Cs5LaBi4Te10 (Cmcm) | r2SCAN+rVV10 | computed band gap: 1.8 eV
Zr4TlO2N3 (No. 166) | r2SCAN meta-GGA | magnetic moment: 0.0 μB/atom
Pr3Os4Ge13 (Pm-3n) | r2SCAN meta-GGA (remark: 4f moments left out) | magnetic moment: 0.0 μB/atom
Li4CuGaSe4 (P21/m) | DD-RSH-CAM with spin-orbit coupling | computed band gap: 3.2 eV
RhAc (No. 194) | r2SCAN meta-GGA | weighted surface energy γ̄ (Wulff shape): 1.03 J/m² | surface area fraction of the dominant form on the equilibrium crystal shape: 25 % | flatness of the equilibrium crystal shape: 1 | degree of elongation of the equilibrium particle shape: 1.07 | equilibrium crystal shape (ECS) sphericity Ψ: 0.96 | E_form (5 nm NP): -0.530 eV/atom
Te2Se (No. 186) | G0W0 from r2SCAN (with r2SCAN's spin-orbit coupling added) | computed direct QP gap (G₀W₀+SOC): 0.45 eV | lowest direct bandgap relative to the fundamental bandgap (one-shot GW with spin-orbit interaction): 0.08 eV
CuCaSb (No. 129) | PBEsol, with faces that a learned potential relaxed and DFT didn't | E_form of a 5 nm particle from MLFF-relaxed slabs not re-relaxed in DFT: -0.518 eV/atom
Al7BeAg8O16 (No. 166), (01-12) facet, slab: large | the study of adsorption in BEEF-vdW (on RPBE's structures) | Bayesian error estimate σ for the adsorption energy of oxygen (BEEF-vdW): 0.40 eV | standard deviation σ_BEEF of the binding energy of adsorbed OOH: 0.30 eV | BEEF-vdW error estimate for the adsorption energy of O relative to that of OOH: 0.35 eV
ZnBeS2 (Pmc21) | r2SCAN meta-GGA | interband spacing to the next-higher band at the electron band edge: 0.68 eV | minimum splitting between the top two valence bands near the VBM: 0.12 eV | hole effective mass in the lightest direction: 0.36 m0 | hole effective mass in the heaviest direction: 1.76 m0 | magnitude of the exchange splitting of the valence band edge: 0.00 eV | separation ΔE between the top valence band and the next lower band at the hole band edge: 0.19 eV
TlErTe2 (R-3m) | r2SCAN+rVV10 | cell volume per atom: 33 Å^3/atom
Ru6WSi (No. 187) | r2SCAN meta-GGA | formation energy: 0.0 eV/atom
AgReTaTi (No. 129) | r2SCAN meta-GGA | formation energy: -0.1 eV/atom
Mo3Ir3Pt (P63/m) | r2SCAN+rVV10 | bulk modulus K: 334 GPa
Nb2Mn4Si5 (Ibam), (100) surface | r2SCAN meta-GGA | r²SCAN adsorption energy E_ads of molecularly adsorbed NH3: -1.18 eV
UCo2B2 (I4/mmm), (116) surface | r2SCAN meta-GGA | work function: 3.4 eV
In2NiY (No. 63) | r2SCAN meta-GGA | bulk modulus K: 88 GPa
Mg2FeCo5As2 (P4/mbm) | r2SCAN meta-GGA | modulus of elasticity in shear: 58 GPa | modulus of elasticity: 152 GPa
RhCoGe2 (No. 4) | r2SCAN meta-GGA | bulk modulus K: 145 GPa
Rh3Ru (No. 221) | r2SCAN meta-GGA | cell volume per atom: 14 Å^3/atom
ULu2O6 (No. 164) | r2SCAN meta-GGA | cell volume per atom: 12 Å^3/atom
SnCl2 (No. 164), (10-13) facet | r2SCAN+rVV10 (remark: perhaps lowered by a distortion) | surface energy: 0.1 J/m²
Y7LiSi8 (No. 59) | r2SCAN meta-GGA | formation energy: -0.8 eV/atom
Sr29La2O32 (I4/mmm) | r2SCAN meta-GGA | modulus of elasticity in shear: 56 GPa | modulus of elasticity: 140 GPa
Ni20Mo3B6 (No. 225) | r2SCAN meta-GGA | cell volume per atom: 10 Å^3/atom